formula  symmetry  theory  result
Ti2PtSi2  #71  r²SCAN  shortest Si–Si bond length 2.29 angstrom; shortest Pt–Si distance 2.38 angstrom; shortest Ti–Si distance 2.67 angstrom
Ca8Cu2In  #12  r²SCAN  shortest Ca–Cu distance 3.01 angstrom; shortest Ca–In distance 3.33 angstrom
Ca2Ni4Ga3Sn  P-4m2  r²SCAN  shortest Ni–Ga distance 2.37 angstrom; shortest Ni–Sn distance 2.51 angstrom; shortest Ca–Ni distance 3.11 angstrom
C10H10N5O6V  #2  r2SCAN+rVV10  shortest N–H distance 1.03 angstrom; shortest C–H distance 1.08 angstrom; shortest C–O distance 1.22 angstrom; shortest C–N distance 1.32 angstrom; shortest V–O distance 1.62 angstrom